DFT results

| crystal | space group | case | theory | result |
|---|---|---|---|---|
| orthorhombic CLu4S3 | Cmmm, orthorhombic | - | DFT (PBEsol) | density of states N(E) averaged over approximately EF ± 0.2 eV 0.249 states/eV per atom |
| Lu2TeS | R3m | - | optB88-vdW | density of states N(E) averaged over approximately EF ± 0.2 eV 0.170 states/eV per atom; mean Fermi speed 3.400 10⁵ m/s; modulus of rigidity (Hill average) 47.68 GPa; Hill Young's modulus EH 120.2 GPa; relative energy vs. the R-3m polymorph -24.64 meV atom⁻¹; Poisson's ratio (Voigt–Reuss–Hill average) 0.260 |
| 1T-tantalum(IV) telluride | P-3m1, trigonal | - | r2SCAN+D3(BJ) | density of states N(E) averaged over approximately EF ± 0.2 eV 0.577 states/eV per atom; mean Fermi speed 5.176 10⁵ m/s |
| trigonal Fe2Pt7 | P-31m, trigonal | +1.5% strain applied along the [0001] axis | PBEsol+SOC | density of states N(E) averaged over approximately EF ± 0.2 eV 0.972 states/eV per atom; largest local spin magnetic moment μ_spin 3.062 μ_B; largest single-atom μ_orb (magnitude) 0.100 μ_B |
| hexagonal Au2Sb3 | P63/mmc, hexagonal | using the Au2Bi3 cell parameters | DFT (PBEsol) | density of states N(E) averaged over approximately EF ± 0.2 eV 0.519 states/eV per atom; elastic tensor component C11 48.01 GPa; elastic tensor component C12 69.77 GPa; elastic tensor component C13 47.55 GPa; elastic tensor component C33 77.20 GPa; elastic tensor component C44 -3.19 GPa |
| tetragonal La5Se4Ti | I4/m, tetragonal | - | DFT (PBEsol) | density of states N(E) averaged over approximately EF ± 0.2 eV 0.893 states/eV per atom; spin polarization near EF 13.21 %; largest local spin magnetic moment μ_spin 1.795 μ_B |
| tetragonal HfSi4TiZr4 | P4/m, tetragonal | +1% isotropic strain within the (001) plane | MGGAC | density of states N(E) averaged over approximately EF ± 0.2 eV 0.751 states/eV per atom |
| orthorhombic Cu4InLa | Cmmm, orthorhombic | - | DFT (LDA) | density of states N(E) averaged over approximately EF ± 0.2 eV 0.525 states/eV per atom |